Cu(dmap)2 adsorbed on Al/Cu-terminated η2-CuAl(001) (axes b < c < a), dmap: 1-dimethylamino-2-propoxide / rev-vdW-DF2 / internal C-O bond length of the adsorbate: 1.41 Å / longest C-N bond length in the adsorbate: 1.50 Å / internal Cu-N bond length of the adsorbate: 2.20 Å